Calculated properties

Task: estimate the MACE-MPA-0 (machine-learned potential) result for InCuFe2Te4 (I-42m, no. 121).
Answer: formation enthalpy 0.0 eV atom⁻¹

Q: What does HSE06 give for CuAl3 (P63/mmc) (remark: doubtful: it includes the strain energy of another functional's geometry)?
A: The formation enthalpy is 0.1 eV atom⁻¹.